Formula & Symmetry & Method & Migration barrier for F by vacancies along the easiest path [eV] \\
\hline
orthorhombic KFeF$_{3}$ & Cmmm & r2SCAN+U (on a learned potential's structures, which DFT didn't relax again where its forces were small, with any size correction from that potential's own relaxations) & 0.278 \\